First-principles data

Pd$_{5}$CuSn$_{2}$ (space group Pmm2) | DFT (PBEsol) (remark: doubtful: it includes the strain energy of another functional's geometry) | formation energy -0.45 eV per atom